{"formula": "c-boron nitride", "case": "Co atom occupying a B lattice site, charge -1, spin 3/2, about Td symmetry, nucleus: N with 4 B at 1.56 to 1.58 Å, 3.0 Å from the atom with the most spin, mean of 12 alike", "xc": "r2SCAN on HSE06 geometries", "e²Qq/h (¹⁴N) [MHz]": -0.19, "local spin population from Voronoi analysis [electrons]": 0.005}
{"formula": "wurtzite aluminum nitride", "sg": "P63mc, hexagonal", "case": "Zn–Hf defect pair (Zn_Al–Hf_Al), charge -1, spin 1/2, about Cs symmetry, nucleus: N with 4 Al at 1.87 to 1.90 Å, 3.66 Å from the atom with the most spin, mean of 2 alike", "xc": "r2SCAN on HSE06 geometries", "remark": "the sign means little, as η is near 1", "e²Qq/h (¹⁴N) [MHz]": -0.12}
{"formula": "beta-silicon nitride", "case": "Ti–Mg defect pair (Ti_Si–Mg_Si), charge -1, spin 1/2, about C1 symmetry, nucleus: N with 3 Si at 1.73 to 1.77 Å, 2.85 Å from the atom with the most spin", "xc": "r2SCAN on HSE06 geometries", "e²Qq/h (¹⁴N) [MHz]": -1.43, "local spin population from Voronoi analysis [electrons]": 0.091}
{"formula": "hexagonal gallium nitride", "case": "As–As defect pair (As_N–As_N), charge +1, spin 1/2, about Cs symmetry, nucleus: N with 4 Ga at 1.92 to 1.96 Å, 3.32 Å from the atom with the most spin, mean of 2 alike", "xc": "r2SCAN on HSE06 geometries", "e²Qq/h (¹⁴N) [MHz]": 0.33, "local spin population from Voronoi analysis [electrons]": 0.062}